Calculated properties

With PBEsol, we obtain for vanadium-site Mg in a sheet of VCl$_3$ (25% Mg-doped) a vertical distance between the top and bottom atoms of 2.771 angstrom, a mean dopant–neighbour distance over the 6 closest atoms of 2.471 angstrom and a relative change in area per atom of 5.885 %.

Calculations on LaTiGe2 (Cmcm) with SevenNet-l3i5 (machine-learned potential) yield a min. optical phonon freq. at Γ (imag. as negative) of 42.99 1/cm.

Calculations on a sheet of TiSSe (P3m1, No. 156) (4-layer) with PBE yield an electronic density of states near the Fermi level (within about 0.2 eV) of 0.241 states/eV per atom.

With PET-OMat-S (machine-learned potential), we obtain for the (001) surface of RuPtGeSi (P21) (4.9 Å film) a surface energy per unit area of 1.4 J m-2.

With HSE06@PBE, we obtain for Sn substituting for Ga in GaNO4 (I-4) (1 in 4) a calculated energy separation between the highest filled and lowest empty states of 1.109 eV, a total spin magnetic moment of the cell of 1 μB and a highest spin moment of any atom of 0.238 μB.

Calculations on a neutral Mg-on-Be antisite defect in Mg$_2$BeS$_2$Se (P3m1, No. 156) (24-atom simulation cell) with r²SCAN yield an avg. 1NN radial relaxation around the defect (+ outward, − inward) of 0.202 angstrom and a max. displacement of host atoms of 0.240 angstrom.

Calculations on a neutral O self-interstitial in rutile SnO$_2$ (24-site supercell, μ_O at the O-rich limit) with PBE yield a formation energy of 2.4 eV.

Calculations on a (11-20)-oriented surface of ZrAl (P-6m2, No. 187) (film thickness 6.1 Å) with PBE yield an electronic density of states near the Fermi level (within about 0.2 eV) of 0.697 states/eV per atom.

Calculations on As-site Sn (site 2 of 2) in Ga$_2$PAs (R3m, No. 160) (substituted fraction x = 1/8) with SevenNet-0 (machine-learned potential) yield a substitutional energy of 1.1 eV.

Calculations on a (11-20)-oriented surface of InCuSSe (R3m, No. 160) (film thickness 6.0 Å) with PBE yield an E$_{vac}$ − E$_{VBM}$ of 4.9 eV.

Calculations on AuK$_3$Ge$_4$ (Pmmn, No. 59) with HSE06@PBE yield a calculated largest spacing between adjacent energy levels near the Fermi level of 1.298 eV and a calculated energy separation between the highest filled and lowest empty states of 1.298 eV.

Calculations on a (100)-oriented surface of matlockite-type SrFBr (film thickness 8.4 Å) with PBEsol yield an E$_{vac}$ − E$_{VBM}$ of 6.0 eV.